Simulation summary

[GFN1-xTB (tight binding)] GeSi11 [Cm], Mg-for-Si substitution (Mg_Si) (site 3 of 11), substituted fraction x = 1/33: computed gap between filled and empty levels = 0.000 eV
[DFT (LDA)] In3Ga2P3As2 [Cm], neutral As vacancy (V_As) (next to 3 Ga and 1 In), periodic cell with 30 atoms: computed gap between filled and empty levels = 0.000 eV
[DFT-PBE] ordered In0.5Al0.5Sb [P-4m2], neutral Sb-on-Al antisite (Sb_Al), +1% biaxial strain in the (001) plane, 32-atom supercell: computed gap between filled and empty levels = 0.120 eV
[rVV10] InB3P2Sb2 [R3m], Cd-for-In substitution (Cd_In), substituted fraction x = 1/4: computed gap between filled and empty levels = 0.000 eV
[rev-vdW-DF2] In6P5Sb [P1]: computed gap between filled and empty levels = 0.000 eV
[DFT (LDA)] In4Al4P4Sb3As [R3m]: computed gap between filled and empty levels = 0.068 eV
[DFT-PBE] Sc2In2AlN5 [R3m], neutral In vacancy (V_In) (site 2 of 2), periodic cell with 40 atoms: computed gap between filled and empty levels = 0.000 eV
[DFT-PBEsol] rock salt PbSe [Fm-3m]: computed gap between filled and empty levels = 0.166 eV